| Crystal | Symmetry | Method | Formation energy [eV per atom] |
|---|---|---|---|
| Co2PtSe4 | Fd-3m, cubic | r²SCAN | -0.31 |
| Ta7Nb3 | P2_1/m, monoclinic | r²SCAN | 0.00 |
| SrCa3Pt4 | P4/mmm, tetragonal | r²SCAN | -0.87 |
| Pu2NCl3 | Iba2 | r2SCAN+U | -2.22 |
| Sc3PtAl3Sn2 | P-62m | r²SCAN | -0.79 |
| Sc3Ni2Ge4 | C2/m, monoclinic | r²SCAN | -0.77 |
| Sc4MgAgIn2 | R-3m, rhombohedral | r²SCAN | -0.40 |
| ScMgSn2 | I4/mmm | r²SCAN | -0.34 |
| Y2Ru3Pt | R-3m | r²SCAN | -0.56 |
| ScNi5Al2 | I4/mmm, tetragonal | r²SCAN | -0.53 |
| CaMg2Ga4 | C2/c | r²SCAN | -0.33 |
| CsCuS | Pnma, orthorhombic | r2SCAN+rVV10 | -0.89 |
| Tl3CeNp3S8 | R-3m, rhombohedral | r2SCAN+rVV10 | -1.60 |
| Sr2Rh2Ge | C2/c, monoclinic | r²SCAN | -0.58 |
| Mn6RhPt | P4/mmm, tetragonal | r²SCAN | -0.39 |
| UOI | C2/m, monoclinic | r2SCAN+rVV10 | -2.42 |